DFT results

With HSE06 on r²SCAN+rVV10 geometries, we obtain for tetragonal ZrO$_{2}$ (P42/nmc) whose cation sites are 6.25% Y and 3.12% Ge and whose O sites are 1.56% vacant for charge compensation (stress-free, Zr$_{29}$Y$_{2}$GeO$_{63}$ SQS supercell, one configuration) (remark: not checked against measurements) a computed band gap (counting any defect levels) of 5.69 eV.